Calculated properties

Q: What does r2SCAN+rVV10 give for V2NbKO8 (Pnma, no. 62)?
A: The volume per atom is 14 Å³ per atom.

Task: estimate the r2SCAN result for AuCu3-type Tl3La.
Answer: density 10.86 g/cm^3, signed distance to the hull of all other phases (positive above) -65 meV atom⁻¹, cohesive energy Ec 2.97 eV/atom and N(EF) 0.54 per eV per atom

Task: estimate the PBE result for AlBe4PS4 (Imm2, no. 44).
Answer: magnetic moment 0.0 Bohr magnetons per atom

Q: What does r2SCAN+rVV10 give for Ga2AgS3I (Cm, no. 8)?
A: The density is 4.62 g/cm^3, the signed distance to the hull of all other phases (positive above) is 24 meV atom⁻¹ and the cohesive energy Ec is 3.48 eV/atom.

Task: estimate the r2SCAN+D4 result for (PH3S)(PH3Se) (P21).
Answer: magnetic moment 0.0 Bohr magnetons per atom

Q: What does r2SCAN give for Mn2LiF6 (C2/c, no. 15)?
A: The density is 3.80 g/cm^3, the signed distance to the hull of all other phases (positive above) is 7 meV atom⁻¹ and the cohesive energy Ec is 4.43 eV/atom.

Q: What does r2SCAN+U give for CrMnCdO4 (C2/c, no. 15)?
A: The calculated lowest direct bandgap is 1.38 eV.

Q: What does r2SCAN give for Al4CoFe4W (P4/m, no. 83)?
A: The volume per atom is 12 Å³ per atom.

Q: What does r2SCAN+U give for Mn3O4 (manganese(II,III) oxide) (R-3m, no. 166)?
A: The formation enthalpy is -2.0 eV/atom.
When Mn3O4 (I41/amd) is measured, the formation enthalpy is -1387 kJ/mol (298 K).

Task: estimate the PBEsol, at 300 K with vibrations result for LuLiO2 (Pnma, no. 62).
Answer: mean atomic volume at room temperature from the PBEsol functional with lattice vibrations 11.70 Å³ per atom

Task: estimate the HSE06 result for CaFeC2N2 (R-3m, no. 166).
Answer: electronic band gap at the HSE06 level 0.00 eV

Q: What does r2SCAN give for NiMnCl6 (R-3)?
A: The maximum local magnetic moment is 3.02 μ_B, the saturation magnetization is 0.36 T and the energy change from FM to the most stable non-FM ordering is 1 meV per magnetic atom.

Task: estimate the r2SCAN+rVV10 result for NbKTeO6 (Imma, no. 74).
Answer: volume per atom 15 Å³ per atom

Q: What does mBJ give for PdAg2Br2Cl4 (Pnnm, no. 58)?
A: The calculated Eg^dir − Eg (mBJ) is 0.12 eV.

Q: What does r2SCAN give for Li2CdF4 (P21/c)?
A: The magnetic moment is 0.0 Bohr magnetons per atom.

Q: What does r2SCAN give for Ag5Ru2La12 (Immm, no. 71)?
A: The magnetic moment is 0.0 Bohr magnetons per atom.